DFT results

Crystal & Space group & System & Functional & Remark & Result & experiment \\
\hline
(010)-oriented Fe$_{5}$Ga$_{3}$ surface & Cmmm, no. 65 & half a plane of Ga termination above 2 Fe and, on the other side, half a plane of Ga termination above Fe$_{3}$Ga & r2SCAN & - & average surface energy of the two slab faces 1.80 J/m²; average isotropic surface stress (positive = tensile) 1.8 N/m & - \\
(111)-oriented Ti$_{4}$Ni$_{2}$O surface & Fd$\bar{3}$m, no. 227 & 3 Ni termination above 3 Ti & r2SCAN & - & E$_{vac}$ − E$_{F}$ 4.33 eV & - \\
C12H12Cu2N8 & P21/c & - & HSE06 & - & theoretical 1L band gap 2.98 eV & - \\
GaAlSb2 & I-42d & Sb on Al's site & r2SCAN+rVV10 with HSE06 band edges & further charges may be stable & (2+/+) defect level above the top of the valence band 0.36 eV; (2+/+) defect level below the bottom of the conduction band 1.05 eV; (+/0) defect level above the top of the valence band 0.84 eV; (+/0) defect level below the bottom of the conduction band 0.58 eV; (0/2−) defect level above the top of the valence band 1.26 eV; (0/2−) defect level below the bottom of the conduction band 0.15 eV & - \\
(120)-oriented tin monoxide surface & Pmn2$_{1}$, no. 31 & O termination above Sn, from the bulk band edges & HSE06 & - & electron affinity χ 3.18 eV & SnO (P4/nmm): electron affinity = 3.8 eV (printed film about 4 nm thick, UPS) \\
AuAlTe$_{2}$ & P4$_{2}$/m, no. 84 & F$_\text{Te}$ center & r2SCAN+rVV10 with HSE06 band edges & - & (+/−) defect level above the top of the valence band 1.36 eV; (+/−) defect level below the bottom of the conduction band 1.06 eV & - \\
(001)-oriented C$_{8}$H$_{4}$ClN$_{2}$OTl surface & P2$_{1}$/c, no. 14 & half a plane of H termination above Cl & r2SCAN+rVV10 & - & direction-averaged surface stress (tensile positive) 0.0 N/m & - \\
Hg$_{x}$Mg$_{1-x}$Te (x = 0.886) & F$\bar{4}$3m, no. 216 & configurationally random alloy & r2SCAN+rVV10 & - & formation energy -0.26 eV per atom & - \\
Ge$_{5}$Si$_{11}$ & Cm, no. 8 & P$_\text{Ge}$ center, Wyckoff site 2a, x = 0.53, y = 0, z = 0.61 & r2SCAN with HSE06 band edges & - & (+/0) defect level above the top of the valence band 1.02 eV; (+/0) defect level below the bottom of the conduction band 0.03 eV & - \\
6H-Ba$_{3}$YRu$_{2}$O$_{9}$ & - & - & r2SCAN & - & formation energy relative to the convex hull 0.0 meV atom⁻¹; cohesive energy 5.75 eV per atom; density 6.43 g/cm^3 & - \\
(01$\bar{1}$2)-oriented Cu$_{2}$NiMn$_{3}$O$_{8}$ surface & R$\bar{3}$m, no. 166 & half a plane of Cu termination above 2 O, from the bulk band edges & r2SCAN & - & E$_{vac}$ − E$_{VBM}$ 4.90 eV & - \\
Cd$_{4}$ZnSe$_{5}$ & R3m, no. 160 & V$_\text{Zn}$ center, growth conditions most conducive to defect formation & r2SCAN+rVV10 with HSE06 band edges & - & ΔH$_{f}$ (E$_{F}$ = E$_{VBM}$ + E$_{g}$/2) 1.39 eV & - \\
(110)-oriented CaFeO$_{2}$ surface & P$\bar{4}$2$_{1}$m, no. 113 & half a plane of Fe termination above O, from the bulk band edges & HSE06 & - & E$_{vac}$ − E$_{VBM}$ 5.59 eV & - \\
Sr2Ta2O7 & Cmcm & (110) surface, ending in SrO over O, from the bulk band edges & HSE06 & - & E$_{vac}$ − E$_{VBM}$ 6.21 eV & - \\
wurtzite boron phosphide & - & O$_\text{P}$ center, growth conditions most conducive to defect formation & r2SCAN with HSE06 band edges & - & ΔH$_{f}$ (E$_{F}$ = E$_{VBM}$ + E$_{g}$/2) 4.38 eV & - \\
(001)-oriented C$_{14}$H$_{12}$CdN$_{8}$S$_{2}$ surface & P$\bar{1}$, no. 2 & S termination above C, from the bulk band edges & HSE06 & - & electron affinity χ 4.48 eV & - \\